Computed values

compound	system	method	remark	ionization energy [eV]
WSeTe	sheet, two layers, turned 180°, Se over Te	r²SCAN+rVV10	doubtful	4.09